Computed values

Ga2In4As3Sb3 (P1, triclinic), Cd incorporated on the Ga sublattice (CdGa) (next to 1 As and 3 Sb), 1 out of 6 | r2SCAN meta-GGA | lattice constant a: 4.369 Å | lattice constant b: 8.794 Å | lattice constant c: 9.802 Å | mean distance from the doped site to its 4 nearest neighbours: 2.745 Å | change in volume per atom: 0.425 %
VLi3OF5 (P1, triclinic), neutral Li vacancy defect (Va_Li) (site 1 of 3), 30-atom host supercell, chemical potentials taken from the elemental phases | r2SCAN meta-GGA | formation energy: 4.17 eV
HfZnLaAs3 (P21/m, monoclinic), neutral Zn antisite on the As site (ZnAs) (next to 1 Hf, 2 La and 3 Zn), supercell of 24 atoms | r2SCAN+rVV10 | density of states within about 0.4 eV of the Fermi level: 0.238 states/eV per atom
Ni12PtSb3 (P4/mmm, tetragonal) | GGA-PBEsol | bulk modulus: 204 GPa
Al5Co3Ru2(110) slab (P4/mmm, tetragonal), film 8.2 angstroms in thickness | mTASK | work function: 4.25 eV
InCu2Sc2(100) slab (P4/mbm, tetragonal), film 10.7 angstroms in thickness | GGA-PBEsol | density of states within about 0.2 eV of the Fermi level: 0.941 states/eV per atom
HfK2PoO6 (Fm-3m, cubic), Ta incorporated on the Hf sublattice (TaHf), 1 out of 4 | r2SCAN+SOC | substitution energy: 0.63 eV
Fe4YAs2(100) slab (P42/mnm, tetragonal), film 7.1 angstroms in thickness | HISS (remark: doubtful: it includes the strain energy of another functional's geometry) | surface energy: 1.45 J/m2
In2Pt3Sb (Cmcm, orthorhombic) | PET-MAD-S 1.6 (machine-learned potential) | lowest optical phonon at the zone centre (negative if imaginary): 62.21 cm⁻¹
Rh2SrO6(11-20) slab (P-31m, trigonal), film 7.8 angstroms in thickness | HSE06 hybrid DFT (remark: doubtful: the cells may be in different spin or electronic states, so their differences needn't come from the stated change) | ionization potential: 6.34 eV
delafossite InAgO2 (R-3m, rhombohedral), Bi incorporated on the Ag sublattice (BiAg), 1 out of 7 | MS0 | net spin moment of the cell: 1.926 μB
Ga2Ni4Y2Sr (C2/m, monoclinic) | HSE06 hybrid DFT (remark: doubtful: it includes the strain energy of another functional's geometry) | formation energy: -0.48 eV/atom
InMnF3 (C2/m), (100) surface, 10.8 Å film | HSE06 hybrid DFT (remark: not the ground state) | surface energy: 0.18 J/m2
TiRhP (P-62m), (10-10) surface, 10.8 Å film | MS-PBEl | density of states within about 0.2 eV of the Fermi level: 0.902 states/eV per atom
Pd3ZnIn2 (P4/mmm), (110) surface, 11.2 Å film | HSE06 hybrid DFT | theoretical band gap: 0.00 eV
Rh2Mo(100) slab (Pnma, orthorhombic), film 7.1 angstroms in thickness | HSE06 hybrid DFT (remark: doubtful: it includes the strain energy of another functional's geometry) | surface energy: 2.87 J/m2
Zn5Ag5Ca2 (Pmmm, orthorhombic) | r2SCAN meta-GGA | lattice constant a: 4.470 Å | lattice constant b: 5.309 Å | lattice constant c: 9.498 Å
CdTlSb(010) slab (Pnma, orthorhombic), film 4.9 angstroms in thickness | rMS-RPBEl | theoretical smallest direct gap: 0.563 eV
Nb5W4 (I4/mmm) | vdW-DF3-opt1 | theoretical band gap: 0.00 eV
Sc2LiAgSe4 (Ima2) | GGA-PBEsol | hole mass (harmonic mean over directions): 0.498 m_e | energy of mixing from ScAgSe2 and ScLiSe2 in the P-421m structure: 1.084 meV/atom
MnAu7 (I4/mmm), neutral Mn vacancy, 32-atom cell | PBEsol+DMFT | largest lasting moment of a d shell in the paramagnet: 3.959 μB | largest instantaneous moment of a d shell: 4.026 μB
Ga4Co2Hf3 (P3, trigonal), neutral Ga vacancy defect (VGa) (9-fold site), supercell of 27 atoms | HSE06 hybrid DFT | density of states within about 0.4 eV of the Fermi level: 0.350 states/eV per atom
TiHf3Se8 (P2/m) | rev-vdW-DF2 | formation energy: -1.29 eV/atom
Co3Zr2Si4(110) slab (Cmce, orthorhombic), film 9.6 angstroms in thickness | DFT-LDA (remark: doubtful: it includes the strain energy of another functional's geometry) | surface energy: 2.61 J/m2
fergusonite YNbO4 (C2/c), Hf substituting for Nb, 1 in 4 | r2SCAN meta-GGA | lattice constant a: 7.106 Å | lattice constant b: 10.95 Å | lattice constant c: 5.121 Å | mean distance from the doped site to its 4 nearest neighbours: 2.004 Å | change in volume per atom: 0.551 %
Ta2Hf2C3(11-20) slab (R3m, rhombohedral), film 8.0 angstroms in thickness | r2SCAN+SOC | density of states within about 0.2 eV of the Fermi level: 0.562 states/eV per atom
SnCu2S2Se (Cm, monoclinic), neutral Sn vacancy defect (VSn), supercell of 36 atoms | HSE06 hybrid DFT | theoretical widest gap near the Fermi level: 0.468 eV | theoretical gap between filled and empty levels: 0.000 eV
Ta2CSeS (P2/m, monoclinic) | rVV10 | formation energy: -0.87 eV/atom
In2ZnAg4(001) slab (C2/m, monoclinic), film 14.6 angstroms in thickness | r2SCAN meta-GGA (remark: doubtful) | density of states within about 0.2 eV of the Fermi level: 0.323 states/eV per atom
Zr2NaAsTe2(11-20) slab (R-3m, rhombohedral), film 7.9 angstroms in thickness | r2SCAN+SOC | work function: 4.14 eV
V8Pd (I4/mmm) | MACE-MPA-0 (machine-learned potential) | volume: 13.5 Å³/atom
ordered Sr0.5Ca0.5Bi3 (P4/mmm, tetragonal), La incorporated on the Sr sublattice (LaSr), 1 out of 4 | r2SCAN meta-GGA | lattice constant a: 4.976 Å | lattice constant c: 10.14 Å | mean distance from the doped site to its 12 nearest neighbours: 3.543 Å | change in volume per atom: -0.297 %